First-principles data

Compound & Symmetry & Case & Theory & Result \\
\hline
Zr$_{2}$WRh & P4/mmm, tetragonal & - & DFT (r2SCAN) & resistivity ρ at 300 K 20.2 micro-ohm cm \\
Cs$_{3}$LuBrCl$_{5}$ & P1, triclinic & - & HISS & electron band mass 0.44 mₑ \\
ZnHgTi2O6 & R3 & +1.2% uniaxial strain along [0001] & hybrid DFT (HSE06) & calculated bandgap 3.92 eV \\
FeCu$_{4}$S$_{4}$ & I-42m, tetragonal & under uniaxial strain of +3% in the [001] direction, other dimensions fixed & DFT (LDA) & magnetic moment per atom 0.44 Bohr magnetons per atom \\
CsYSSe & R3m & on the lattice of CsScSSe & hybrid DFT (HSE06) & calculated bandgap 2.52 eV \\
Cu$_{4}$SnSb$_{10}$ & R3m, rhombohedral & - & PET-OMat-S (machine-learned potential) & volume per atom 32.9 Å³ per atom \\
GeSi3 & Fmm2 & - & DFT-PBEsol & polycrystalline shear modulus in the Voigt-Reuss-Hill approximation 43.52 GPa; aggregate Young's modulus Y (VRH) 110.5 GPa; Hill-averaged Poisson ratio 0.269; Vickers hardness (empirical model) 6.572 GPa; polycrystalline longitudinal elastic wave velocity v$_{l}$ 6.794 km/s; polycrystalline shear wave velocity 3.818 km/s \\
Al$_{4}$PAsSb$_{2}$ & Pmm2, orthorhombic & - & DFT (LDA) & volume per atom 24.6 Å³ per atom \\
IrPt$_{3}$Rh$_{4}$ & R-3m, rhombohedral & pressure: 3 GPa & DFT (r2SCAN) & lowest zone-center optical phonon frequency (negative if imaginary) 104.4 cm⁻¹ \\
Na2TlPSe4 & I-42m & at 2 GPa & hybrid DFT (HSE06) & calculated bandgap 2.72 eV \\
Ir$_{2}$PdMg$_{3}$ & Cmmm, orthorhombic & - & DFT-PBEsol & density of electronic states g(E) within roughly 0.2 eV on either side of the Fermi level 0.458 states/eV per atom; polycrystalline shear modulus in the Voigt-Reuss-Hill approximation 65.68 GPa; aggregate Young's modulus Y (VRH) 170.2 GPa; Hill-averaged Poisson ratio 0.296; polycrystalline longitudinal elastic wave velocity v$_{l}$ 4.645 km/s; polycrystalline shear wave velocity 2.501 km/s \\
MgBeZn$_{2}$O$_{4}$ & I-42m, tetragonal & - & DFT-PBEsol & elastic Debye temperature θ$_{D}$ 543.2 K \\